Simulation summary

| crystal | space group | case | method | remark | result |
|---|---|---|---|---|---|
| antiferrodistortive SrTiO$_3$ | - | substitutional Os on the Ti site, charge -1, spin 1/2, about C4h symmetry, nucleus: Ti with 6 O at 1.90 to 1.99 Å, 3.89 Å from the atom with the most spin, mean of 4 alike | PBEsol on HSE06 geometries | hardly checked against measurements for such a metal; some of the distortion may be the host's own | isotropic ⁴⁷Ti hyperfine coupling a 1.29 MHz; axial ⁴⁷Ti hyperfine coupling b (A∥ = a + 2b) 0.51 MHz |
| 4H-SiC | P63mc | Ti on Si's site next to interstitial O, 4H polytype, charge +1, spin 1/2, on the quasi-cubic site of Si, about Cs symmetry, nucleus: Ti with 1 O at 1.93 Å and 5 C at 1.97 to 2.83 Å, part of the defect, 2.35 Å from the atom with the most spin | PBEsol on HSE06 geometries | transition-metal guests' couplings missed their lab check; much of the isotropic part may be the PAW potential's error; the orbital term is left out, and may be large | isotropic ⁴⁷Ti hyperfine coupling a 9.06 MHz |
| rutile TiO$_2$ | - | complex formed by substitutional Ga on the Ti site and an O vacancy defect, charge +2, spin 1/2, about C1 symmetry, nucleus: Ti with 6 O at 1.80 to 2.18 Å, 2.18 Å from the atom with the most spin | HSE06 hybrid DFT | - | isotropic ⁴⁷Ti hyperfine coupling a 2.71 MHz; axial ⁴⁷Ti hyperfine coupling b (A∥ = a + 2b) 0.17 MHz; quadrupole coupling eQVzz/h of ⁴⁷Ti -20.1 MHz; field-gradient asymmetry η 0.70; net spin on the atom (in its Voronoi cell) -0.013 electrons; net s spin on the atom (in its PAW sphere) -0.001 electrons |
| β-Si$_3$N$_4$ | - | complex formed by substitutional C on the Si site and substitutional Ti on the Si site, charge +1, spin 1/2, about C1 symmetry, nucleus: Ti with 4 N at 1.85 to 1.97 Å, part of the defect, 3.33 Å from the atom with the most spin | DD-PBE0 on HSE06 geometries | transition-metal guests' couplings missed their lab check | isotropic ⁴⁷Ti hyperfine coupling a 0.65 MHz; axial ⁴⁷Ti hyperfine coupling b (A∥ = a + 2b) 0.09 MHz |
| zircon-type HfSiO$_4$ | - | complex formed by substitutional Ti on the Hf site and a Hf vacancy defect, charge -1, spin 1/2, about C1 symmetry, nucleus: Ti with 7 O at 1.81 to 2.15 Å, part of the defect, 4.0 Å from the atom with the most spin | PBEsol on HSE06 geometries | transition-metal guests' couplings missed their lab check; this charge is never the stable one | isotropic ⁴⁷Ti hyperfine coupling a -0.01 MHz; axial ⁴⁷Ti hyperfine coupling b (A∥ = a + 2b) -0.04 MHz |
| MgO | Fm-3m | N on O's site next to Ti on Mg's site, charge -1, spin 1, about C2 symmetry, nucleus: Ti with 1 N at 2.08 Å and 5 O at 2.19 to 2.20 Å, part of the defect and with the most spin | DD-PBE0 on HSE06 geometries | transition-metal guests' couplings missed their lab check; much of the isotropic part may be the PAW potential's error; the orbital term is left out, and may be large | isotropic ⁴⁷Ti hyperfine coupling a 40.4 MHz |